DFT results

crystal & case & theory & remark & result \\
\hline
clean Cu(111) surface & Ru atom (in O3Ru; bonded to 3 O, and to 2 Cu of the surface) of the adsorbed product of the step RuO4 → RuO3* + O*, coverage = 1.14/nm2 & r2SCAN ΔSCF on r2SCAN+rVV10 geometries & not checked against measurements; the product may have lower forms; less sure for a transition metal in a compound & work-function-corrected Ru 3d5/2 binding energy shift vs. Ru with 4 bonded O neighbours in RuO$_{4}$ vapour (Φ of the adsorbate-free surface added) -9.55 eV; initial-state contribution to ΔCEBE(Ru 3d5/2) w.r.t. Ru bonded to 4 O in an isolated RuO$_{4}$ molecule, with the work function φ of the adsorbate-free slab added -5.01 eV; screening contribution ΔE$_{scr}$ to the Ru 3d5/2 XPS shift from Ru with 4 O nearest neighbours in RuO$_{4}$ vapour, after adding the surface's pre-adsorption work function -4.54 eV \\
Gd/Ta co-doped tetragonal ZrO$_{2}$ (P42/nmc) with 6.25% Gd and 6.25% Ta on the cation sites & zero stress, one Zr$_{28}$Gd$_{2}$Ta$_{2}$O$_{64}$ special quasirandom structure (SQS) & HSE06 on r2SCAN+rVV10 geometries & the same calculation in r2SCAN+rVV10 missed its lab check & energy difference from the polar Pca2_1 phase, E − E(Pca2_1) 18.2 meV per formula unit \\
adsorbate-free CoSi$_{2}$(111) cut to expose an intact Si-Co-Si sandwich layer & N atom (in H7NSi3; bonded to 3 Si, and to Si of the surface) of reacted trisilylamine (split into H7NSi3 (on Co and Si), H (on Co) and H (on Co and Si)), coverage = 0.91/nm2 & RPBE ΔSCF on r2SCAN+rVV10 geometries & its lab check passed, but had no case like this; other products may be lower & N 1s core-level binding energy relative to E$_{F}$ (calibrated against one experimental peak) 397.99 eV \\
amorphous InGaZnO$_{4}$ surface with an OH density of 6.9 nm⁻² & tricarbonyl(trimethylenemethane)ruthenium adsorbed on a full inhibitor layer of (dimethylamino)trimethylsilane (bound by SiMe3(NMe2) + H* → SiC3H9* + C2H7N; 3.4 per nm²), less one molecule per cell,, 1.16 nm² of surface per supercell & HSE06-D3(BJ)//r2SCAN+rVV10 & not checked against measurements; one patch of a glass that a learned potential made; the slab has a lower form & adsorption energy for molecular (undissociated) adsorption, negative if favourable -0.61 eV \\